* non-crystalline Ga-Zn oxide of metal composition Ga:Zn = 5:1, O atom (bonded to 3 Ga at 1.86 to 1.98 Å), pristine structure from quench run 4: r2SCAN meta-GGA (remark: such values missed their lab check; a learned potential made the glass) electric quadrupole coupling constant C_Q of the O-17 nucleus 6.10 MHz, EFG tensor asymmetry 0.05
* the aqueous cleavage of the Si-O bond of Si(OH)2F-OSiH3 (a cluster model of SiO2) by H3PO4, 1 further explicit water, etchant at 1 mol/L, associative path: DLPNO-CCSD(T)/CBS//B3LYP-D4 plus ωB97M-V/SMD solvation (remark: this method missed its lab check; the change with temperature is unreliable) log10 of the reaction rate per bond in 1/s from the Eyring equation at 80 °C with 1 M etchant 1.2, log10 of the reaction rate per bond in 1/s from the Eyring equation at 160 °C with 1 M etchant 1.4
* an O vacancy near the interface of SiO2 on Si(110), 2.6 Å into the amorphous SiO2 from interface 2, at a site bonded to 2 Si: r2SCAN meta-GGA (remark: one site in one model; one charge is only metastable; the carrier is trapped on other atoms nearby; its rebonding leaves an atom further out short of a bond; the same calculation in HSE06 missed its lab check) trap energy E<sub>T</sub> − E<sub>V</sub> for the +1/0 transition, referenced to the Si valence band -1.17 eV
* amorphous InGaZnO4, reaction Ga-O + NH3 → Ga-NH2 + H-O of one molecule with one Ga-O bond, at one 1.85 Å bond picked for a low product, with the attacked Ga bonded to 5 O, and the leaving O to 1 Ga and 2 In at angles of 97° and 150° to the bond: r²SCAN+rVV10 (remark: this method missed its lab check on reaction energies; a learned potential made the glass; other bonds change too; the search is unsure in glasses with a metal; the attacked bond doesn't fully break; includes a lasting rearrangement of the glass) reaction energy ΔE referenced to the isolated molecule and the bare glass, negative if favorable -0.22 eV
* hafnon (HfSiO<sub>4</sub>), B substituting for Si, μ<sub>tot</sub>(q = 0) = 1 μB, μ<sub>tot</sub>(q = -1) = 0 μB: DD-r²SCAN (remark: such values missed their lab check) photon energy of vertical emission on electron capture at charge 0, if radiative 4.51 eV, vertical photoionisation energy for electron release from charge state -1 7.91 eV, E<sub>em</sub>^vert (h⁺ capture, initial q = -1) 0.68 eV, vertical excitation energy from the VBM to the defect level, initial charge state 0 4.07 eV
* Si(100)-(2×1) slab fully Cl-capped at the dimers, one Cl per dimer atom, etch step (*Si)2(*SiCl)SiCl + Cl(g) → (*Si)(*SiCl)SiCl2 + *Si• (Cl• breaking the Si-Si back bond; biaxially strained by -2%), surface area of 1.14 nm² per cell: RPBE//r²SCAN+rVV10 (remark: not checked against measurements; its electronic state is in doubt; the radical is already chemically bound; without the halogen atom's spin-orbit coupling) pre-reaction adsorption energy, negative for a bound state -0.76 eV
* non-crystalline In-Zn oxide of metal composition In:Zn = 1:2, O atom (bonded to 2 In and 2 Zn; 1.93 Å from the defect) at interstitial H (charge +1; as a hydroxyl; nearest metals Zn at 2.3 Å, Zn at 2.5 Å, In at 2.7 Å, In at 2.7 Å and In at 2.7 Å): LAK on r²SCAN geometries (remark: such values missed their lab check; a learned potential made the glass) electric quadrupole coupling constant C_Q of the O-17 nucleus 2.00 MHz
* WSi2 (I4/mmm), Nb migration by the vacancy mechanism, on W's site, paired with a vacancy of W: r2SCAN meta-GGA (remark: a structure wasn't relaxed in its final electronic state) net atomic charge of Nb from Bader analysis, lowest-energy state 0.79 e, local magnetic moment on Nb in the most stable configuration 0 Bohr magnetons, ΔV<sub>rel</sub> (ground state) 0.2 Å3, minimum Nb-Si distance in the ground state 2.61 angstrom, minimum Nb-W distance in the ground state 3.21 angstrom
* sapphire (Al<sub>2</sub>O<sub>3</sub>), Y substituting for Al next to N substituting for O, charge 0, spin 1/2, about C1 symmetry, nucleus: O with 4 Al at 1.86 to 1.98 Å, 2.63 Å from the atom with the most spin: HSE06 hybrid DFT ¹⁷O HFC principal value A<sub>ii</sub> (lowest in magnitude) -7.59 MHz, ¹⁷O principal hyperfine coupling constant (middle by magnitude) -7.62 MHz, largest-magnitude principal value of the ¹⁷O hyperfine tensor -24.0 MHz, A<sub>iso</sub>^core(¹⁷O) 4.10 MHz
* HfZrO<sub>4</sub> (hafnium zirconium oxide) (Pc, No. 7), W substituting for Hf next to Mg substituting for Hf, polar orthorhombic phase, Hf and Zr in alternate (001) planes, charge 0, atom: Mg with 7 O at 2.04 to 2.44 Å, part of the defect: r²SCAN ΔSCF (remark: such values missed their lab check, which had only other elements; the frozen core may make Mg's shifts 10 to 20% too large) Mg 2p core-level binding energy shift relative to substitutional Mg on the Hf site in charge state -2 0.35 eV, Mg 2p initial-state CLS vs. Mg_Hf (q = -2) 0.35 eV, final-state contribution to the Mg 2p core-level shift relative to Mg on the Hf site in charge state -2 0.00 eV
* substitutional carbon (C_O) with additional hydrogen near the a-HfO<sub>2</sub>/a-InGa<sub>3</sub>Zn<sub>2</sub>O<sub>8</sub> heterointerface, a-InGa<sub>3</sub>Zn<sub>2</sub>O<sub>8</sub> side of interface 2, d = 6.8 Å: r2SCAN meta-GGA (remark: one site in one model; one charge is only metastable; the glass itself may hold the carrier; the passivant doesn't stay bonded at the defect; includes a wider rearrangement of the stack; an unsure charge correction; its depth differs with its charge; the same calculation in HSE06 missed its lab check) defect level (+7/+5) above E<sub>V</sub> of a-InGa<sub>3</sub>Zn<sub>2</sub>O<sub>8</sub> 1.97 eV
* CO-covered Al/Ru-terminated RuAl(110), in-plane cell area 1.01 nm²: r²SCAN+rVV10//rev-vdW-DF2 (remark: not checked against measurements; a forced packing, past saturation; the slab's lower magnetic state isn't used) mean adsorption energy (per adsorbate, negative for favorable adsorption) at a surface density of 13.8 nm⁻² -1.64 eV, mean adsorption energy (per adsorbate, negative for favorable adsorption) at a surface density of 15.8 nm⁻² -1.26 eV
* β-Si3N4(0001) with 6.0 OH and 6.0 NH per nm², ordered monolayer of the silanetriol C7H10O3Si (O-H* + R-Si(OH)3 → O-Si(OH)2R* + H2O, R = benzyl): BEEF-vdW on rev-vdW-DF2 geometries (remark: this kind of calculation missed its lab check; the silanes aren't cross-linked) preferred areal density based on per-molecule energy (2 versus 4) 2.00 molecules/nm²
* hydroxylated hexagonal La<sub>2</sub>O<sub>3</sub>(0001) with a surface OH concentration of 10.0 × 10¹⁴ cm⁻², surface O atom (bonded to 4 La; 3.4 Å below the adsorbate-free surface's top heavy atom) beside reacted ClF3 (split into ClF2 (on La) and F (on La)), surface coverage 0.83 nm⁻²: r²SCAN ΔSCF on r²SCAN+rVV10 geometries (remark: its lab check passed, but had no case like this; one of several forms of this termination; the surface is metastable, as it has a lower form; the substrate's O line converged slowly; other products may be lower) ΔBE_initial(O 1s) vs. substrate peak -0.13 eV
* reaction Cu(P(CH3)3)(Cp)* → Cu(Cp)* + P(CH3)3* on Al-terminated θ-CuAl2(001) precovered with 21.9 Cu per nm², in-plane cell area 1.83 nm²: RPBE//rev-vdW-DF2 (remark: an adsorbate's ring lies on the surface, and has nearly left its metal; it may split as it lands; the layer has a lower arrangement that the search missed; the layer is metastable) E<sub>TS</sub> − E<sub>IS</sub>, with the adsorbed reactant as initial state 0.23 eV
* BN (F-43m), C on B's site next to C on B's site, charge 0, C2v symmetry, atom: the other of the defect's two C, with 3 N and 1 C as neighbours: r2SCAN meta-GGA Einstein frequency along the stiffest axis (all other atoms fixed) 1056 cm^-1, Einstein-oscillator wavenumber ν̃_E for one atom vibrating along its second-stiffest axis in an otherwise rigid lattice 1044 cm^-1, Einstein wavenumber along the softest principal axis (all other atoms fixed) 802 cm^-1
* reaction Ru(dmpd)2* → Ru(dmpd)* + dmpd* on Ru(10-15) precovered with 1.2 dmpd per nm², 1.69 nm² cell, dmpd: 2,4-dimethylpentadienyl: r²SCAN+rVV10//rev-vdW-DF2 (remark: the same calculation in rev-vdW-DF2 missed its lab check on clean surfaces' barriers; a lower path may have been missed; the saddle is mainly another motion than the bond's breaking; DFT didn't follow the whole path) transition-state energy relative to the gas-phase reactant -3.30 eV
* HfO2 (Pca21), Sc on Hf's site, charge 0, spin 1/2, about C1 symmetry, nucleus: O with 3 Hf at 2.04 to 2.16 Å, 2.74 Å from the atom with the most spin: r²SCAN on HSE06 geometries (remark: a lower, rearranged state exists; the electron may be partly the host's own; in a test radical the isotropic part was over 25% off the all-electron value) isotropic ¹⁷O hyperfine constant A<sub>iso</sub> -5.94 MHz, anisotropic ¹⁷O hyperfine coupling constant b (A∥ = a + 2b) -5.27 MHz
* amorphous multicomponent oxide with In, Ga and Zn cations in a mole ratio of 2:3:1, O atom (bonded to 1 In and 2 Ga; 3.49 Å from the defect) at an O vacancy (charge +2; the missing O was bonded to 4 In; nearest metals In at 2.0 Å, In at 2.3 Å, In at 2.3 Å, In at 2.4 Å and Ga at 3.8 Å): r2SCAN meta-GGA (remark: not checked against measurements; a learned potential made the glass; includes a lasting rearrangement of the glass; without the cell's charged background, about 0.2 eV higher per unit of positive charge; with the core hole its sign may differ) ΔE<sub>B</sub>(O 1s, initial state) with respect to the pristine-film O average 0.27 eV, defect-induced initial-state shift in the O 1s binding energy of the same atom -0.04 eV
* Pb-alloyed SrTiO<sub>3</sub> perovskite with 6 Pb on the Sr sublattice per 8 formula units, one SQS supercell relaxed to zero stress, P4mm symmetry, a<sub>pc</sub> ≤ b<sub>pc</sub> ≤ c<sub>pc</sub>, monodomain, fixed-strain response at T = 0 K: r²SCAN+rVV10 with PBEsol's Born charges and ε∞ (remark: this method missed its lab check; the cell is polar, so this may be a frozen ferroelectric's response; omits the quantum motion that keeps real SrTiO3 non-polar) mean static dielectric constant ε<sub>0</sub> 114, zero-frequency relative permittivity along a 156, static κ along the b axis 156, static dielectric constant along c 30.5
* Cl-dosed single-layer MoS<sub>2</sub>, 2.9 Cl per nm², recoil ejection of MoCl3 from the surface, MoCl<sub>3</sub> given 1.534 eV along the outward surface normal as one unit, bound by 2 Mo-S bonds, Mo 2.06 Å beneath the top atom, 1.40 nm² cell, T = 0 K, one MD run, leaving fragment counted as the kicked atoms and any ligands that stayed on them, without those that detached: r²SCAN molecular dynamics KE_⊥ of the departing fragment at 45.73 fs 0.94 eV, KE_⊥ of the departing fragment at 117.92 fs 0.28 eV, KE_⊥ of the departing fragment at 245.32 fs 0.15 eV
* Cu (Fm-3m, No. 225), I atom adsorption on the (100) surface, I line density of one atom per 7.6 Å of ledge, unreconstructed vicinal (9 -1 1) face with ledges along [011] and terraces 11.4 Å across: DFT (PBEsol) (remark: the same calculation in r2SCAN+rVV10 missed its lab check; the binding is too near zero to tell its sign) terrace-to-step segregation energy (lowest-energy site on each, positive for enrichment at steps) 0.04 eV, change in step line energy upon I segregation from the terrace to the step edge -6 meV/Å, dilute-limit Boltzmann estimate of log10(best step site occupancy/best terrace site occupancy) at 25 °C 0.7, dilute-limit Boltzmann estimate of log10(best step site occupancy/best terrace site occupancy) at 200 °C 0.5, dilute-limit Boltzmann estimate of log10(best step site occupancy/best terrace site occupancy) at 400 °C 0.3
* GeSe<sub>2</sub> glass, one Cl2 molecule, guest in the most stable position of one cell, its centre 2.97 Å from the nearest atom of the empty glass, nearest guest–host pair Cl–Se at 2.90 Å: rev-vdW-DF2 on r²SCAN+rVV10 geometries (remark: not checked against measurements; a learned potential made the glass; for the intact gas, which may also react with the glass) gas insertion energy E<sub>ins</sub> (w.r.t. the free gas, negative for binding) -0.41 eV
* clean HfN(100) surface after uptake of 1.2 F atoms/nm², reaction 1/2 F2(g) → F(surface), surface area of 0.81 nm² per cell: r²SCAN+rVV10 (remark: not checked against measurements) mean differential reaction energy over the range from zero to this coverage -5.56 eV